Simulation summary

Within DFT-PBEsol, randomly placed P atoms on Ir sites in Ir in Fm-3m (2.9 per 100 lattice sites) is found to have a density of states at the Fermi level of 0.90 states/(eV atom).